With PBEsol on HSE06 geometries, we obtain for the point defect Mn_i in c-silicon (charge +1, spin 2, about C3v symmetry, nucleus: Si with 4 Si at 2.35 to 2.43 Å and 1 Mn at 2.40 Å, 2.4 Å from the atom with the most spin) (remark: the isotropic part lacks core polarization) an isotropic HFCC of ²⁹Si of 12.3 MHz and a b(²⁹Si) (A∥ = a + 2b) of 1.45 MHz.